DFT results

tetragonal ordered Mg<sub>0.5</sub>Zn<sub>0.5</sub>O (I4<sub>1</sub>/amd), [001] axis strained uniaxially by -2.4% / GGA-PBEsol / strain energy E<sub>s</sub>: 3.483 meV/atom / tension-positive uniaxial stress: -4.904 GPa
trigonal ordered Ga<sub>0.5</sub>Al<sub>0.5</sub>N (P3m1), ε<sub>biax</sub> = -1.2% in the (10-10) plane / r²SCAN / strain energy E<sub>s</sub>: 4.396 meV/atom / average in-plane stress (tensile positive): -5.218 GPa